First-principles data

compound, symmetry, theory, remark, formation enthalpy [eV per atom]
Ti2CaO4, "Cmcm, No. 63", GGA-PBEsol, doubtful: it includes the strain energy of another functional's geometry, -3.1